Simulation summary

[DFT-PBEsol] polar orthorhombic (Pca21) HfO2 with Sc on 6.25% of the cation sites and compensating vacancies on 1.56% of the O sites, (001) film at 0% biaxial strain, one quasi-random Hf30Sc2O63 cell, uniform polarization reversal through the tetragonal structure (remark: the same calculation in r2SCAN+rVV10 missed its lab check; real films switch at far lower fields): intrinsic coercive field from the path's steepest slope (forward) = 15.2 MV/cm, intrinsic coercive field from the path's steepest slope (backward) = 14.5 MV/cm
[ωB97X-D3(BJ)] gaseous Ti(NHtBu)(OMe)3, name: (tert-butylamido)trimethoxotitanium: zero-point energy = 7.194 eV
[RPBE ΔSCF on r2SCAN+rVV10 geometries] pristine Pd(111), O atom (in O2; bonded to O, and to Pd of the surface) of reacted O3 (split into O2 (on Pd) and O (on Pd)), adsorbed at a surface density of 0.95 × 10¹⁴ per cm² (remark: not checked against measurements; other products may be lower): core-level O 1s binding-energy shift (relative to O bonded to O in gaseous O3, after adding the adsorbate-free surface's work function) = -5.82 eV
[rev-vdW-DF2] splitting of Al(C2H5)3* into Al(C2H5)2* and C2H5* on the Ni2Al3(10-11) surface with aluminum as the outermost layer (remark: this method missed its lab check; no saddle, as the path falls straight to the products; a reactant or product has no intact minimum): energy of the proposed path's top relative to the gas-phase reactant = -1.51 eV
[r2SCAN+rVV10] a shorted capacitor of tetragonal (P4mm) KNbO3 (001) between SrO-ended SrMoO3(001) electrodes, 17 cation planes thick, ending in NbO2, cubic perovskite SrMoO3 strained to fit the film, started as one domain, polarity named as it started, at the interface that the polarization points toward (remark: not checked against measurements; the film split into two opposed domains, so its polarization and field are only means): areal density of contacts from the film's Nb to the electrode's O = 6.3 per nm², shortest length of contacts from the film's Nb to the electrode's O = 2.07 Å, mean length of contacts from the film's Nb to the electrode's O = 2.07 Å, areal density of contacts from the film's O to the electrode's Sr = 25.4 per nm², shortest length of contacts from the film's O to the electrode's Sr = 2.71 Å, mean length of contacts from the film's O to the electrode's Sr = 2.71 Å
[RPBE + harmonic transition-state theory on rescaled rev-vdW-DF2 geometries and vibrations] out-diffusion of oxygen at the (111) face of copper, most weakly bound atom of a 5.9 atoms/nm² O adlayer (3 per cell), the rest remaining adsorbed, from its most stable site at a depth of 2.15–4.3 Å to its most stable subsurface site within 2.15 Å of the surface (remark: not checked against measurements; metastable, as a structure with another adatom moved lies lower; a lower minimum on the inner side makes the barrier from there higher; the saddle leads to a state with another adatom moved): log10 of the rate constant in s⁻¹ (200 °C) = 9.3, log10 of the rate constant in s⁻¹ (300 °C) = 9.9, log10 of the rate constant in s⁻¹ (400 °C) = 10.3
[LAK on r2SCAN geometries] amorphous InGaO_x (In/Ga = 1/5), Ga atom (bonded to 4 O at 1.82 to 1.88 Å), pristine, quenched model 6 (remark: such values missed their lab check; a learned potential made the glass; the sign means little, as η is near 1): quadrupole coupling C_Q of ⁷¹Ga = 12.9 MHz
[r2SCAN+rVV10//rev-vdW-DF2] splitting of SiClN(CH3)2* into N(CH3)2* and SiCl* on the Mo5Si3(110) surface with silicon as the outermost layer (remark: the same calculation in rev-vdW-DF2 missed its lab check): activation barrier from the adsorbed reactant = 1.01 eV
[r2SCAN on HSE06 geometries] rutile GeO2, germanium-site cadmium, charge 0, spin 1, about D2h symmetry, nucleus: Ge with 6 O at 1.87 to 1.89 Å, 3.46 Å from the atom with the most spin, mean of 4 alike (remark: the isotropic part lacks core polarization): isotropic ⁷³Ge hyperfine coupling a = 2.49 MHz, axial ⁷³Ge hyperfine coupling b (A∥ = a + 2b) = -0.06 MHz
[r2SCAN+rVV10] silver (111) surface, bare before adsorption, with 4.6 × 10¹⁴ Br atoms/cm² adsorbed, removal of one surface atom as Ag(g), 0.86 nm² surface cell (remark: not checked against measurements; an upper bound): removal energy (at the easiest site found, with any ligands taken from the surface) = 3.53 eV
[DFT-r2SCAN] amorphous indium gallium zinc oxide with an atomic ratio of In:Ga:Zn = 1:1:2, O atom (bonded to 1 In, 1 Ga and 1 Zn; to 1 In, 1 Ga and 2 Zn without the defect; 2.11 Å from the defect) at an O vacancy (charge +2; the missing O was bonded to 1 In and 2 Zn; nearest metals Zn at 2.0 Å, Zn at 2.4 Å, In at 2.7 Å, Ga at 3.1 Å and Ga at 3.5 Å) (remark: such values missed their lab check; a learned potential made the glass): quadrupole coupling C_Q of ¹⁷O = -3.84 MHz, field-gradient asymmetry η = 0.86
[HSE06 ΔSCF on r2SCAN geometries] amorphous GaZnO_x (Ga/Zn = 1/5), Ga atom (with a share of the trapped electrons; neighbours O at 1.91, 1.97 and 1.97 Å; nearest metal Zn at 2.44 Å; 1.59 Å from the defect) at an O vacancy (charge 0; the missing O was bonded to 1 Ga and 3 Zn; nearest metals Ga at 1.6 Å, Zn at 1.7 Å, Zn at 2.6 Å, Zn at 2.8 Å and Ga at 3.2 Å) (remark: not checked against measurements; a learned potential made the glass): core-level Ga 2p binding-energy shift (relative to its element's mean in the defect-free film) = -0.40 eV
[DFT-r2SCAN] amorphous In-Zn oxide (In:Zn = 1:2), O atom (bonded to 2 In and 2 Zn; 3.90 Å from the defect) at interstitial H (charge -1; as a hydroxyl; nearest metals Zn at 2.3 Å, Zn at 2.5 Å, In at 2.6 Å, In at 2.6 Å and In at 2.8 Å) (remark: such values missed their lab check; a learned potential made the glass; it may ionize in a larger cell; metals trap two of the electrons, and in HSE06 such forms are almost never as stable as charge +1; includes a lasting rearrangement of the glass): quadrupole coupling C_Q of ¹⁷O = 2.62 MHz, field-gradient asymmetry η = 0.49
[RPBE//r2SCAN+rVV10] Ta(110) clean surface, reaction Cl* + SiMe3* → SiMe3Cl (ligand's removal by a reducing agent's fragment; following SiMe3Cl → SiMe3* + Cl*; the grafted Si is bonded to three Ta of the surface), 1.23 nm² surface cell (remark: not checked against measurements; its electronic state is in doubt): reverse barrier (from the adsorbed products) = 0.23 eV
[DFT (LDA)] wurtzite ZnO with Cd on 25% of the cation sites, (0001) film at +2% biaxial strain, one quasi-random Zn36Cd12O48 cell, uniform polarization reversal through the layered hexagonal structure (remark: not checked against measurements): switching barrier = 152.2 meV per formula unit, energy of the reversed state relative to the start, with the dopants left in place = 0.6 meV per formula unit, spontaneous polarization (half the charge switched along c) = 72.5 μC/cm²
[DFT-PBEsol] Pt_2 adsorbed on the (2×1) O/W(110) surface with 0.50 ML O in triply coordinated sites, before reaction with the surface (remark: the same calculation in r2SCAN+rVV10 missed its lab check; rests on an intact structure that is metastable against reacting with the surface): energy of the heaped or upright form less the flat-lying form = 3.13 eV